Simulation summary

AlMo3 in Pm-3n, H interstitial (H_i), lowest-energy site, H coordinated by 3 Mo and 1 Al by r2SCAN → minimum H-Mo distance 1.82 Å, minimum H-Al distance 1.97 Å, distance between the H atom and the closest Mo site of the perfect lattice 1.77 Å
bcc Mo Σ3(110) twist GB with H solute, interstitial impurity, 4.75 impurity atoms per nm² by r2SCAN → minimum H-Mo distance 1.96 Å, Bader charge of the H solute -0.49 e, Δδn (normal expansion, relative to clean GB) 0.07 Å
Mo2C in Pbcn, H_i diffusion, highest TS for [001] diffusion, H coordination: 3 Mo + 1 C by r2SCAN → minimum H-Mo distance 1.74 Å, minimum H-C distance 2.24 Å, distance between the H atom and the closest Mo site of the perfect lattice 1.57 Å, H jump distance 1.78 Å
MoP in P-6m2, H at a vacancy trap on the Mo sublattice, H adjacent to 2 Mo by r2SCAN → minimum H-Mo distance 1.87 Å, off-center displacement of H from the vacancy at the nearest ideal Mo site 1.80 Å